Computed values

Task: estimate the DFT (r2SCAN) result for Zn4CuCa (#51).
Answer: colour CIELAB (L*) 84, colour CIELAB (a*) 2, colour CIELAB (b*) -2 and colour CIELAB (C*) 3

Q: What does DFT (r2SCAN) give for Lu5Re2O12 (C2/m)?
A: The energy above hull is 0.0 meV/atom, the cohesive energy is 6.88 eV/atom, the density is 10.08 g/cm³ and the formation energy with spin-orbit coupling is -3.139 eV/atom.

Task: estimate the hybrid DFT (HSE06) result for TiCrBa2O6 (#139).
Answer: computed least direct gap 1.37 eV

Q: What does r2SCAN+rVV10 give for PaOBr3 (C2/m)?
A: The elastic constant (C11) is 24.6 GPa, the elastic constant (C12) is 6.0 GPa, the elastic constant (C13) is 9.8 GPa, the elastic constant (C22) is 98.0 GPa, the elastic constant (C23) is 10.3 GPa and the elastic constant (C33) is 27.7 GPa.